Computed values

When Cu<sub>2</sub>LaLuO<sub>6</sub> (R32) (P = 4 GPa) is calculated with r²SCAN, the volume strain ε<sub>V</sub> is -2.035 %. When Cu4Co8Sn3Si (R-3m) (at 4 GPa) is calculated with PBEsol, the volume strain ε<sub>V</sub> is -1.897 %. We ran r²SCAN on Pt2ZnGe2 (P-3m1) (at 4 GPa) and found that its volume strain ε<sub>V</sub> is -2.664 %. We ran r²SCAN+D3(BJ) on cinnabar-type mercury selenide (P3<sub>2</sub>21) (P = 1 GPa) and found that its volume strain ε<sub>V</sub> is -3.560 %. When Al<sub>9</sub>CuRh<sub>5</sub> (R3) (P = 6 GPa) is calculated with r²SCAN, the volume strain ε<sub>V</sub> is -3.607 %. We ran r²SCAN on CaAuGa6 (P4/mmm) (at 10 GPa) and found that its volume strain ε<sub>V</sub> is -10.83 %. We ran r²SCAN+rVV10 on TiSnPtSe6 (P312) (at 4 GPa) and found that its volume strain ε<sub>V</sub> is -9.732 %. When BIn<sub>3</sub>N<sub>8</sub>Y<sub>4</sub> (P3m1) (P = 2.5 GPa) is calculated with HSE06, the volume strain ε<sub>V</sub> is -1.851 %.